First-principles data

MnPdF6 [R-3] by r²SCAN+U → net spin moment 0.62 μB/atom
Rb3CrO3 [P63/mcm, #193] by r2SCAN → enthalpy of formation -1.66 eV per atom
WMn2B4 [Immm] by PBE → average volume per atom 8.5 A^3/atom
HgAu2S2 [Ibam, #72] by r²SCAN+rVV10 → average volume per atom 23.9 A^3/atom
Th3P4-type Th3As4 by r²SCAN+U → net spin moment 0.00 μB/atom
RbCd2Zn2Sb3 [P4mm, #99] by r²SCAN+rVV10 → bulk modulus K 29 GPa
BaCu2O4 [Fmmm] by r2SCAN → net spin moment 0.00 μB/atom
(As4S4)2(SCl2) [P1] by r²SCAN+D4 → energy above the lowest-energy combination of other phases 120 meV atom⁻¹